Calculations on the (111) surface of La2ZnO4 (C2/m) (terminated by Zn over O, from the bulk band edges) with HSE06 yield a valence band maximum below the vacuum level of 5.87 eV. With r²SCAN, we obtain for the (010) surface of Rb4P2S6·6H2O (P21/c) (terminated by 2 H (out of SH2) over O (out of RbO), Rb (out of RbO), S (out of SH2), Rb, H, HO, S, O, S, H, H, 2 P, H, H, S, O, S, HO, H, Rb, SH2, RbO, RbO, SH2 and Rb, from the bulk band edges) a valence band maximum below the vacuum level of 5.34 eV.